Simulation summary

When Rb2TeBr2Cl2I2 (space group C2/m) is calculated with GW (G₀W₀@PBEsol), the calculated direct band gap is 3.672 eV.
When In2B3P4Sb (space group Cm) is calculated with HSE06, the calculated direct band gap is 1.110 eV.
We ran DD-r2SCANH on C14H14PtO16 (space group P-1) and found that its calculated direct band gap is 4.478 eV.
We ran HSE06+D3(BJ) on 1T-TiS2 (sheared by +4.5% between the [1-100] and [11-20] axes) (remark: doubtful) and found that its calculated direct band gap is 0.927 eV.
We ran HSE06 on In3Ga4P4As3 (space group R3m) (-4.5% biaxial strain in (0001), no Poisson relaxation) and found that its calculated direct band gap is 1.188 eV, its strain energy is 48.14 meV atom⁻¹ and its mean in-plane stress (negative in compression) is -8.609 GPa.
When NaNCO (space group R3m) is calculated with HSE06, the calculated direct band gap is 6.057 eV.
When Bi2WO6 (space group C2/m) is calculated with B1WC, the calculated direct band gap is 3.315 eV.
We ran HSE06 on B4P3As (space group I-42m) (uniaxially strained by -2% along [001]) and found that its calculated direct band gap is 1.733 eV.
We ran mTASK on Mg3ZnSe3Te (space group Pmm2) (lattice fixed to that of Cd3ZnSe3Te) and found that its calculated direct band gap is 3.617 eV.
We ran evGW0@r2SCAN on Sn2HfF8 (space group C2/m) (biaxially strained by +0.75% in the (001) plane) and found that its calculated direct band gap is 6.886 eV.
When B3N2P (space group Fmm2) is calculated with r2SCAN+D3(BJ), the calculated direct band gap is 0.749 eV.
When Sn4GeTe5 (space group I4/mmm) (uniaxially strained by +3% along [001]) is calculated with HSE06, the calculated direct band gap is 0.335 eV.